DFT results

B2H6 adsorbed on the hydroxylated (10-10) surface of wurtzite ZnO carrying 3.0 terminal OH, 3.0 bridging OH and 3.0 H2O per nm² (adsorbed as the whole molecule, 0.75 per square nanometre) was studied in r²SCAN+rVV10 (remark: at best metastable, as a reacted form is lower in r2SCAN+rVV10), where its minimum nonbonded H(ads)···Zn(surf) distance equals 3.03 Å and its largest change in B-H bond length on adsorption equals 0.006 Å.